When Pt8Ge3Si5 in Pm is calculated with optB88-vdW, the near-Fermi-level density of states (DOS, window half-width ≈ 0.4 eV) is 0.271 states/eV per atom. When Cl incorporated on the O sublattice (Cl_O) in cubic rhenium(VI) oxide (1 out of 24) is calculated with GGA-PBE (remark: doubtful), the near-Fermi-level density of states (DOS, window half-width ≈ 0.4 eV) is 0.286 states/eV per atom. When VMo3Te8 in Pm is calculated with rVV10, the near-Fermi-level density of states (DOS, window half-width ≈ 0.4 eV) is 0.443 states/eV per atom. We ran revTPSS on a neutral C vacancy (site 2 of 3) in SnSi4C3Ge2 in P3m1 (30-atom cell) and found that its near-Fermi-level density of states (DOS, window half-width ≈ 0.4 eV) is 0.200 states/eV per atom. When Ta3TiSi4 in Fmmm is calculated with PW91, the near-Fermi-level density of states (DOS, window half-width ≈ 0.4 eV) is 0.447 states/eV per atom. When α-wolfram is calculated with GGA-PBE, the near-Fermi-level density of states (DOS, window half-width ≈ 0.4 eV) is 0.475 states/eV per atom. When Zr2VZn3 in R-3m is calculated with LDA, the near-Fermi-level density of states (DOS, window half-width ≈ 0.4 eV) is 1.099 states/eV per atom and the maximum atom-resolved spin moment is 0.000 μ_B. We ran LDA on TiTaNb2N4 in P3m1 and found that its near-Fermi-level density of states (DOS, window half-width ≈ 0.4 eV) is 0.308 states/eV per atom. We ran LDA on a neutral Al vacancy (V_Al) in GaAlNAs in P3m1 (simulation box of 36 atoms) and found that its near-Fermi-level density of states (DOS, window half-width ≈ 0.4 eV) is 0.125 states/eV per atom. We ran GGA-PBEsol on W4GaS8 in F-43m (remark: doubtful) and found that its near-Fermi-level density of states (DOS, window half-width ≈ 0.4 eV) is 0.371 states/eV per atom. When a neutral Ni-on-Be antisite in Be4NiSi in F-43m (24-atom cell) is calculated with GGA-PBEsol (remark: doubtful), the near-Fermi-level density of states (DOS, window half-width ≈ 0.4 eV) is 0.247 states/eV per atom. We ran LAK on Ga incorporated on the In sublattice (Ga_In) in ordered NiAl0.75In0.25 in Im-3m (1 out of 4) and found that its near-Fermi-level density of states (DOS, window half-width ≈ 0.4 eV) is 0.468 states/eV per atom. We ran LDA on vanadium incorporated on the Ta sublattice (6-fold site) in Ta2NbN3 in P-62c (doped with 8.33% vanadium) and found that its near-Fermi-level density of states (DOS, window half-width ≈ 0.4 eV) is 0.135 states/eV per atom. We ran GGA-PBE on Co3Fe3P4 in Pmm2 and found that its near-Fermi-level density of states (DOS, window half-width ≈ 0.4 eV) is 0.818 states/eV per atom, its spin polarization near EF is -55.11 % and its maximum atom-resolved spin moment is 1.505 μ_B. We ran GGA-PBEsol on O incorporated on the N sublattice (O_N) in B2NAs in C2/m (+3% biaxial strain in the (010) plane (indexed on the ordered cell), 25% O doping) (remark: doubtful: the k-mesh, or the interpolation on it, may be too coarse) and found that its near-Fermi-level density of states (DOS, window half-width ≈ 0.4 eV) is 0.112 states/eV per atom. When Ag incorporated on the Mg sublattice (Ag_Mg) in Li7Mg in P-6m2 (1 out of 6) is calculated with PBE+D4, the near-Fermi-level density of states (DOS, window half-width ≈ 0.4 eV) is 0.430 states/eV per atom. We ran r²SCAN on substitutional Si (Si_Ag) in hcp elemental silver (1 out of 36) and found that its near-Fermi-level density of states (DOS, window half-width ≈ 0.4 eV) is 0.264 states/eV per atom. We ran GGA-PBEsol on Ce2LaO3 in P-3m1 and found that its near-Fermi-level density of states (DOS, window half-width ≈ 0.4 eV) is 1.297 states/eV per atom. We ran GGA-PBEsol on AgHf2Sb3 in P-4m2 (remark: doubtful: the average over energy may be far from the value at the Fermi level itself, and can even change the other way) and found that its near-Fermi-level density of states (DOS, window half-width ≈ 0.4 eV) is 0.488 states/eV per atom. We ran GGA-PBE on ordered CoAuIn1.5Al1.5 in Pm and found that its near-Fermi-level density of states (DOS, window half-width ≈ 0.4 eV) is 0.360 states/eV per atom. When a neutral Ir vacancy (V_Ir) in Ta2NbIr in Fm-3m (simulation box of 32 atoms) is calculated with r²SCAN, the near-Fermi-level density of states (DOS, window half-width ≈ 0.4 eV) is 0.524 states/eV per atom. When Pb2Si4C5Ge in Cm is calculated with GGA-PBEsol, the near-Fermi-level density of states (DOS, window half-width ≈ 0.4 eV) is 0.088 states/eV per atom. We ran r²SCAN on O incorporated on the C sublattice (O_C) in Na5C3N6 in Im-3m (1 out of 6) (remark: doubtful) and found that its near-Fermi-level density of states (DOS, window half-width ≈ 0.4 eV) is 0.326 states/eV per atom. When a neutral P-on-Li antisite defect (P_Li) in LiCu2P2 in I4/mmm (simulation box of 25 atoms) is calculated with GGA-PBE, the near-Fermi-level density of states (DOS, window half-width ≈ 0.4 eV) is 0.256 states/eV per atom.